CrWNbN$_{3}$ (No. 156) / DFT (PBEsol) (remark: not the ground state; doubtful) / density of states within about 0.2 eV of the Fermi energy 0.588 states/eV per atom
Mn$_{2}$SrAs$_{2}$ (No. 164), (0001)-plane biaxial strain: +0.8% / DFT (PBE) (remark: doubtful) / density of states within about 0.2 eV of the Fermi energy 0.205 states/eV per atom
NbZrSr$_{2}$O$_{6}$ (No. 123) / DFT (PBE) / density of states within about 0.2 eV of the Fermi energy 0.230 states/eV per atom
OsRhAl2 (Fm-3m) / optB86b-vdW / density of states within about 0.2 eV of the Fermi energy 0.309 states/eV per atom / average band velocity magnitude at E$_{F}$ 8.214 10⁵ m/s / modulus of rigidity (Hill average) 126.0 GPa / E$_{VRH}$ 318.5 GPa / elastic stiffness c11 388.4 GPa / elastic stiffness c12 143.1 GPa
HfZrVN3 (P3m1), +6.75% shear strain between [11-20] and [0001] / DFT (PBE) (remark: doubtful) / density of states within about 0.2 eV of the Fermi energy 0.526 states/eV per atom / strain energy 28.34 meV/atom / τ 12.27 GPa
fluorite-type lanthanum dihydride (No. 225) / DFT (r2SCAN) / density of states within about 0.2 eV of the Fermi energy 0.302 states/eV per atom / average band velocity magnitude at E$_{F}$ 5.365 10⁵ m/s / modulus of rigidity (Hill average) 37.11 GPa / E$_{VRH}$ 93.41 GPa / elastic stiffness c11 94.54 GPa / elastic stiffness c12 49.54 GPa
NbPBr (No. 156) / DFT (LDA) / density of states within about 0.2 eV of the Fermi energy 0.837 states/eV per atom
Cu3Au-type Cu$_{3}$Pd, (001)-plane biaxial strain: +2% / WC+SOC / density of states within about 0.2 eV of the Fermi energy 0.368 states/eV per atom
MoTiS$_{4}$ (No. 187), (0001) biaxial strain, ε$_{∥}$ = +3%, ε$_{⊥}$ = 0 / r2SCAN+rVV10 (remark: doubtful) / density of states within about 0.2 eV of the Fermi energy 0.193 states/eV per atom
CrB-type AlHf, pressure: 20 GPa / MS2 / density of states within about 0.2 eV of the Fermi energy 0.522 states/eV per atom / average band velocity magnitude at E$_{F}$ 4.886 10⁵ m/s
AlCuPt (No. 107), pressure: 6 GPa / DFT (PBE) / density of states within about 0.2 eV of the Fermi energy 0.360 states/eV per atom / average band velocity magnitude at E$_{F}$ 8.137 10⁵ m/s
Ge$_{2}$SiC (No. 160) / DFT (LDA) / density of states within about 0.2 eV of the Fermi energy 0.278 states/eV per atom / average band velocity magnitude at E$_{F}$ 8.299 10⁵ m/s
VTiO$_{4}$ (No. 65) / PBE+rVV10L / density of states within about 0.2 eV of the Fermi energy 0.473 states/eV per atom / spin polarisation in the vicinity of the Fermi level 99.14 % / highest spin moment of any atom 0.928 Bohr magnetons
TiCoRuSi$_{6}$ (No. 44) / DFT (PBE) (remark: doubtful) / density of states within about 0.2 eV of the Fermi energy 0.255 states/eV per atom
GeHf$_{3}$C$_{3}$Sn (No. 156) / WC / density of states within about 0.2 eV of the Fermi energy 0.278 states/eV per atom
GaReZn$_{4}$ (No. 216) / DFT (PBEsol) / density of states within about 0.2 eV of the Fermi energy 0.628 states/eV per atom